Calculations on trigonal Bi1 Cu1 Np1 O6 (P-31c) with r²SCAN shifted to the HSE06 gap yield a calculated energy difference ΔE (absorption onset minus band gap) of 0.02 eV, a photon energy at which the direct absorption coefficient reaches 10 μm⁻¹ of 1.70 eV, an α at 589 nm (direct transitions only) of 26 per μm and a photovoltaic efficiency limit of a 0.5 μm film from direct optical transitions of 30.3 %.
With r2SCAN meta-GGA, we obtain for orthorhombic Mo1 Nb1 Ti1 (Fmm2) a magnitude of the Nb quadrupole coupling constant of 4.82 MHz, a maximum niobium nuclear quadrupole resonance (NQR) frequency of 0.804 MHz, a main component V_zz of the EFG tensor at Mo of -6.90 ×10²¹ V/m², a molybdenum electric field gradient (EFG) asymmetry parameter of 0.98, a magnitude of the Mo quadrupole coupling constant of 3.67 MHz and a maximum molybdenum nuclear quadrupole resonance (NQR) frequency of 0.974 MHz.
With r²SCAN+rVV10, we obtain for rhombohedral As3 Cd4 Cs1 (R-3m) a volume-specific absorption cross-section σ_abs/V of a small sphere in H₂O (400–700 nm) of 7.6 μm²/μm³ and a volume-specific absorption cross-section σ_abs/V of a small sphere in H₂O (700–1350 nm) of 2.5 μm²/μm³.
Calculations on NiCo2O6 (Cmce) with r²SCAN+U+rVV10 yield a first-order pressure coefficient of the electronic gap of -54.8 meV/GPa, a calculated hydrostatic deformation potential of the gap (dE_g/dlnV) of 2.43 eV, a calculated dE_g^dir/d ln V of 2.03 eV, a volume scaling exponent of the magnetic moment of 0.25 and a K of 44.3 GPa.